DFT results

Within r²SCAN+D3(BJ)-ATM, the (101) surface plane of HfO2 (hafnium oxide) (P42/nmc, No. 137) (11.7 Å film) is found to have an ionization potential (IP) of 7.05 eV.
Within TASK, the (11-20) surface of Ca4MgTe5 (R-3m) (6.6 Å film) is found to have an ionization potential (IP) of 4.04 eV.
The (0001) surface of trigonal Na3InCl6 (P-31c) (6.2 Å film) was studied in r²SCAN+D4, where its ionization potential (IP) equals 7.12 eV.
The (010) surface plane of KMnF4 (potassium tetrafluoromanganate(III)) (P21/c, No. 14) (3.8 Å film) was studied in r2SCAN, where its ionization potential (IP) equals 6.79 eV.
The (10-10) surface plane of Rb2LiCrI6 (P-3m1, No. 164) (6.8 Å film) was studied in r2SCAN, where its ionization potential (IP) equals 5.53 eV.
Within PBEsol, the (100) surface of Pb4SnSe2Te3 (Imm2) (8.9 Å film) is found to have an ionization potential (IP) of 4.61 eV.
The (11-20) surface of Pb4CdSTe4 (R-3m) (8.8 Å film) was studied in r2SCAN, where its ionization potential (IP) equals 4.95 eV.
Within HSE12s, the (010) surface plane of Bi4S5Se (C2/m, No. 12) (4.0 Å film) is found to have an ionization potential (IP) of 6.11 eV.
The (110) surface plane of Na5H4F (C2/m, No. 12) (9.5 Å film) was studied in HISS, where its ionization potential (IP) equals 5.11 eV.
Within rVV10, a sheet of CoC4N2H8O4 (C2/m) (1 layer) is found to have an ionization potential (IP) of 4.79 eV.
Within r²SCAN+rVV10, the (100) surface of K3H2F (Immm) (5.8 Å film) is found to have an ionization potential (IP) of 3.63 eV.
Within HSE06, the (110) surface of AgBSe2 (I-42d) (10.0 Å film) is found to have an ionization potential (IP) of 5.97 eV.
A 2D sheet of HfPt2S6 (R-3, No. 148) (2 layers) was studied in LDA, where its ionization potential (IP) equals 6.27 eV.
The (010) surface of ScIn2N3 (Immm) (9.3 Å film) was studied in r²SCAN+rVV10+SOC, where its ionization potential (IP) equals 4.27 eV.
A thin (110)-oriented layer of TiRhAs (about 8 Å thick (on the ordered crystal's own axes)) was studied in HSE03, where its ionization potential (IP) equals 4.29 eV.
Within r2SCAN, the (010) surface of Ag2SnSe3 (Fdd2) (6.4 Å film) is found to have an ionization potential (IP) of 5.39 eV.